As1 Ga1 In1 Sb1 (Pmm2), +1.5% equibiaxial strain in (001), other strain components zero by PBEsol (remark: without LO-TO splitting) -> highest optical phonon frequency at Γ 218 cm^-1
Bi2S3, sheet, +2% biaxial strain in its plane by LDA -> hole effective mass (harmonic mean over directions) 0.917 m0, energy difference ΔE with respect to the unstrained lattice 5.695 meV atom⁻¹, mean in-plane stress (σxx + σyy)/2 (negative in compression) 1.827 N/m
In2SeS (R3m) by HSE06@PBE -> calculated minimum direct energy gap 0.967 eV
CdPb6Se2Te5 (R3m) by PBE -> electron effective mass 0.64 m0
B1 Ni4 Y1 (P6/mmm), uniaxial [112̄0] strain of +3%, laterally clamped by PBEsol -> mean NN distance 2.231 Å, d_min(Y–first shell) 2.826 Å, maximum first-shell bond length around yttrium 3.434 Å
η2-AlCu (C2/m) by revTPSS (remark: doubtful: it includes the strain energy of another functional's geometry) -> total-energy difference E − E_P1̄ 0.55 meV atom⁻¹
Al3 N2 P1 (Imm2) by PET-OMat-S (machine-learned potential) -> B0 137 GPa
ordered Mg₀.₅Zn₀.₅O (Pm), (001)-plane biaxial strain: -1.5% by PBE -> hole effective mass (harmonic mean over directions) 1.131 m0, energy difference ΔE with respect to the unstrained lattice 3.205 meV atom⁻¹, ⟨σ∥⟩ (tension positive) -2.639 GPa
N1 Ru1 Ta1 (P4/nmm) by r2SCAN+rVV10 -> formation energy -0.74 eV/atom
Bi1 Se4 Ta1 (P6̄m2), (0001)-plane biaxial strain: +0.75% by WC -> density of states N(E) averaged over approximately EF ± 0.2 eV 0.763 states/eV per atom
Mg2CdPAs (P3m1), +1.2% biaxial strain in the (0001) plane by PBE -> calculated minimum direct energy gap 0.522 eV
Ba2 La1 O6 Sb1 (R3̄), (0001)-plane biaxial strain: +2% by r2SCAN -> average volume per atom 16.5 Å^3/atom